With HSE06 on r2SCAN geometries, we obtain for a Ga atom (bonded to 4 O; 3.75 Å from the defect) at interstitial H (charge -1; as a hydroxyl; nearest metals Zn at 2.4 Å, Zn at 2.5 Å, Zn at 2.6 Å, Zn at 2.8 Å and Ga at 2.8 Å) in amorphous Ga-Zn oxide (Ga:Zn = 2:1) (remark: such values missed their lab check; a learned potential made the glass; metals trap two of the electrons, and in HSE06 such forms are almost never as stable as charge +1; includes a lasting rearrangement of the glass) a ⁷¹Ga NMR quadrupolar coupling parameter C_Q of 14.4 MHz.

With LAK on r2SCAN geometries, we obtain for a Ga atom (bonded to 4 O; 3.55 Å from the defect) at an O vacancy (charge +2; the missing O was bonded to 1 In and 2 Ga; nearest metals Ga at 1.7 Å, Ga at 2.1 Å, In at 2.8 Å, Zn at 3.0 Å and Ga at 3.4 Å) in amorphous indium gallium zinc oxide with an atomic ratio of In:Ga:Zn = 1:4:1 (remark: such values missed their lab check; a learned potential made the glass) a ⁷¹Ga NMR quadrupolar coupling parameter C_Q of 34.5 MHz.

With LAK on r2SCAN geometries, we obtain for a Ga atom (bonded to 4 O; 3.79 Å from the defect) at an O vacancy (charge 0; the missing O was bonded to 3 Ga; nearest metals Ga at 1.4 Å, Ga at 1.5 Å, Ga at 2.3 Å, Ga at 3.2 Å and Ga at 3.6 Å) in amorphous Ga2O3 (remark: such values missed their lab check; a learned potential made the glass) a ⁷¹Ga NMR quadrupolar coupling parameter C_Q of 18.6 MHz.

With HSE06 on r2SCAN geometries, we obtain for a Ga atom (bonded to 4 O at 1.82 to 1.88 Å) (the higher in coupling of 2 such) in underdense amorphous InGaZnO4 of density 5.24 g/cm³ (sample 5, generated by quenching, no defect introduced) (remark: such values missed their lab check; a learned potential made the glass) a ⁷¹Ga NMR quadrupolar coupling parameter C_Q of 14.0 MHz.

Calculations on a Ga atom (neighbours O at 1.84, 1.92, 1.96 and 1.99 Å; H at 1.80 Å; nearest metal Zn at 2.87 Å; 1.8 Å from the defect) at an O vacancy holding one H (charge +1; as H on metal; the missing O was bonded to 2 In and 1 Ga; nearest metals Ga at 1.8 Å, In at 2.1 Å, In at 2.2 Å, Ga at 3.1 Å and Ga at 3.2 Å) in amorphous indium gallium zinc oxide with an atomic ratio of In:Ga:Zn = 1:3:2 with HSE06 on r2SCAN geometries (remark: such values missed their lab check; a learned potential made the glass) yield a ⁷¹Ga NMR quadrupolar coupling parameter C_Q of 8.6 MHz and an asymmetry parameter of the nuclear quadrupole interaction of 0.67.

Calculations on a Ga atom (bonded to 4 O; 3.25 Å from the defect) at an O vacancy (charge +2; the missing O was bonded to 2 Ga and 1 Zn; nearest metals Zn at 2.1 Å, Ga at 2.7 Å, Ga at 2.9 Å, Ga at 3.3 Å and Ga at 3.3 Å) in amorphous In-Ga-Zn oxide (In:Ga:Zn = 1:2:1) with r2SCAN (remark: such values missed their lab check; a learned potential made the glass; includes a lasting rearrangement of the glass) yield a ⁷¹Ga NMR quadrupolar coupling parameter C_Q of 10.7 MHz and an asymmetry parameter of the nuclear quadrupole interaction of 0.67.

With r2SCAN, we obtain for a Ga atom (bonded to 4 O; 3.95 Å from the defect) at an O vacancy holding two H (charge +2; as one H on metal and a hydroxyl; the missing O was bonded to 2 Ga and 1 Zn; nearest metals Ga at 1.8 Å, Zn at 1.9 Å, Ga at 2.0 Å, Ga at 3.2 Å and Ga at 3.4 Å) in amorphous indium gallium zinc oxide with an atomic ratio of In:Ga:Zn = 1:1:4 (remark: such values missed their lab check; a learned potential made the glass) a ⁷¹Ga NMR quadrupolar coupling parameter C_Q of -25.8 MHz and an asymmetry parameter of the nuclear quadrupole interaction of 0.51.

With HSE06 on r2SCAN geometries, we obtain for a Ga atom (bonded to 4 O; 3.24 Å from the defect) at interstitial H (charge -1; as H on metal; nearest metals In at 1.9 Å, In at 2.0 Å, In at 2.2 Å, Zn at 2.9 Å and Ga at 3.2 Å) in amorphous In-Ga-Zn oxide (In:Ga:Zn = 2:2:1) (remark: such values missed their lab check; a learned potential made the glass; usually not the lowest form at this charge) a ⁷¹Ga NMR quadrupolar coupling parameter C_Q of 17.0 MHz.

Calculations on a Ga atom (bonded to 5 O at 1.84 to 2.10 Å) in amorphous indium-gallium oxide (1:2 In:Ga) (sample 1, generated by quenching, no defect introduced) with r2SCAN (remark: such values missed their lab check; a learned potential made the glass) yield a ⁷¹Ga NMR quadrupolar coupling parameter C_Q of -13.6 MHz and an asymmetry parameter of the nuclear quadrupole interaction of 0.58.

With r2SCAN, we obtain for a Ga atom (bonded to 4 O; 3.28 Å from the defect) at interstitial H (charge -1; as a hydroxyl; nearest metals Ga at 2.4 Å, In at 2.6 Å, Zn at 2.9 Å, Ga at 3.1 Å and Ga at 3.3 Å) in amorphous indium gallium zinc oxide with an atomic ratio of In:Ga:Zn = 1:1:2 (remark: such values missed their lab check; a learned potential made the glass; metals trap two of the electrons, and in HSE06 such forms are almost never as stable as charge +1; includes a lasting rearrangement of the glass) a ⁷¹Ga NMR quadrupolar coupling parameter C_Q of -12.9 MHz and an asymmetry parameter of the nuclear quadrupole interaction of 0.45.

With HSE06 on r2SCAN geometries, we obtain for a Ga atom (bonded to 4 O; 3.81 Å from the defect) at interstitial H (charge -1; as a hydroxyl; nearest metals Ga at 2.6 Å, Ga at 2.6 Å, In at 2.8 Å, Ga at 3.1 Å and Ga at 3.1 Å) in amorphous In-Ga oxide (In:Ga = 1:5) (remark: such values missed their lab check; a learned potential made the glass; metals trap two of the electrons, and in HSE06 such forms are almost never as stable as charge +1) a ⁷¹Ga NMR quadrupolar coupling parameter C_Q of -20.7 MHz.

Calculations on a Ga atom (bonded to 4 O; 2.39 Å from the defect) at interstitial H (charge -1; as H on metal; nearest metals In at 1.8 Å, In at 2.0 Å, Ga at 2.4 Å, In at 2.9 Å and In at 3.5 Å) in amorphous indium-gallium oxide (3:1 In:Ga) with r2SCAN (remark: such values missed their lab check; a learned potential made the glass; usually not the lowest form at this charge; includes a lasting rearrangement of the glass) yield a ⁷¹Ga NMR quadrupolar coupling parameter C_Q of -13.0 MHz and an asymmetry parameter of the nuclear quadrupole interaction of 0.79.

Calculations on a Ga atom (bonded to 4 O at 1.84 to 1.96 Å) in amorphous indium gallium zinc oxide with an atomic ratio of In:Ga:Zn = 4:2:3 (sample 5, generated by quenching, no defect introduced) with LAK on r2SCAN geometries (remark: such values missed their lab check; a learned potential made the glass) yield a ⁷¹Ga NMR quadrupolar coupling parameter C_Q of 14.5 MHz.

With LAK on r2SCAN geometries, we obtain for a Ga atom (bonded to 5 O; 3.11 Å from the defect) at an O vacancy holding one H (charge +1; as H on metal; the missing O was bonded to 3 Ga; nearest metals Ga at 2.0 Å, Ga at 2.4 Å, Ga at 2.5 Å, Ga at 3.1 Å and Zn at 3.5 Å) in amorphous Ga-Zn oxide (Ga:Zn = 5:1) (remark: such values missed their lab check; a learned potential made the glass) a ⁷¹Ga NMR quadrupolar coupling parameter C_Q of -20.5 MHz.

With HSE06 on r2SCAN geometries, we obtain for a Ga atom (bonded to 4 O at 1.80 to 1.85 Å) in amorphous indium gallium zinc oxide with an atomic ratio of In:Ga:Zn = 5:1:6 (sample 2, generated by quenching, no defect introduced) (remark: such values missed their lab check; a learned potential made the glass) a ⁷¹Ga NMR quadrupolar coupling parameter C_Q of 10.6 MHz.

Calculations on a Ga atom (bonded to 4 O; 3.97 Å from the defect) at interstitial H (charge -1; as H on metal; nearest metals Zn at 1.6 Å, Zn at 1.7 Å, Ga at 2.3 Å, Zn at 2.8 Å and In at 3.1 Å) in amorphous indium gallium zinc oxide with an atomic ratio of In:Ga:Zn = 1:3:6 with LAK on r2SCAN geometries (remark: such values missed their lab check; a learned potential made the glass; usually not the lowest form at this charge) yield a ⁷¹Ga NMR quadrupolar coupling parameter C_Q of -17.7 MHz.